First-principles data

* tetragonal GeS2 (germanium(IV) sulfide) (P42/nmc), sheared by +3.6% between the [100] and [001] axes: DD-RSH-CAM calculated band gap 2.76 eV; vs experiment: unstrained GeS2 (phase not stated): band gap = 3.4 eV